We ran SevenNet-l3i5 (machine-learned potential) on VTa₇ in #166 (remark: without LO-TO splitting) and found that its maximum zone-center phonon frequency (no LO-TO splitting) is 164 1/cm.

We ran PET-OMat-S (machine-learned potential) on TbPtP in F-43m (remark: without LO-TO splitting) and found that its maximum zone-center phonon frequency (no LO-TO splitting) is 185 1/cm.

We ran PET-OMAD-S+D3(BJ) (machine-learned potential) on SrCs₂Te₂ in #72 (remark: without LO-TO splitting) and found that its maximum zone-center phonon frequency (no LO-TO splitting) is 178 1/cm.

We ran DFT-PBEsol on Sn₂PtCo₂Pd in #156 (remark: without LO-TO splitting) and found that its maximum zone-center phonon frequency (no LO-TO splitting) is 223 1/cm.

We ran EAM (force field) on Ni₇Co₃ in #12 (remark: without LO-TO splitting) and found that its maximum zone-center phonon frequency (no LO-TO splitting) is 319 1/cm.

We ran SevenNet-0 (machine-learned potential) on Ag₂Li in #227 (remark: without LO-TO splitting) and found that its maximum zone-center phonon frequency (no LO-TO splitting) is 244 1/cm.

We ran DFT (LDA) on PdMg₂ in #225 (remark: without LO-TO splitting) and found that its maximum zone-center phonon frequency (no LO-TO splitting) is 272 1/cm.

We ran DFT-r2SCAN on C15 CaPt2 in Fd-3m (remark: without LO-TO splitting) and found that its maximum zone-center phonon frequency (no LO-TO splitting) is 221 1/cm.

We ran DFT-r2SCAN on HgCdS2 in R3m (remark: without LO-TO splitting) and found that its maximum zone-center phonon frequency (no LO-TO splitting) is 291 1/cm.

When Ni₃GeTe₄ in #121 is calculated with PET-OMat-S (machine-learned potential) (remark: without LO-TO splitting), the maximum zone-center phonon frequency (no LO-TO splitting) is 223 1/cm.

When Bi₂Sr₂O₇ in #74 is calculated with SevenNet-0 (machine-learned potential) (remark: without LO-TO splitting), the maximum zone-center phonon frequency (no LO-TO splitting) is 658 1/cm.

We ran DFT-r2SCAN on Cu₂Y₂O₅ in #84 (remark: without LO-TO splitting) and found that its maximum zone-center phonon frequency (no LO-TO splitting) is 606 1/cm.

We ran PET-OMat-S (machine-learned potential) on Ni₅Cu₃Ru in #119 (remark: without LO-TO splitting) and found that its maximum zone-center phonon frequency (no LO-TO splitting) is 289 1/cm.

We ran MACE-MPA-0 (machine-learned potential) on Fe₄Mn₃ in #139 (remark: without LO-TO splitting) and found that its maximum zone-center phonon frequency (no LO-TO splitting) is 203 1/cm.

We ran PET-OMat-S (machine-learned potential) on Co₆FeHf₂ in #12 (remark: without LO-TO splitting) and found that its maximum zone-center phonon frequency (no LO-TO splitting) is 351 1/cm.

When HgBr2 in Cmc21 (at 4.5 GPa) is calculated with SevenNet-l3i5+D3(BJ) (machine-learned potential) (remark: without LO-TO splitting), the maximum zone-center phonon frequency (no LO-TO splitting) is 170 1/cm.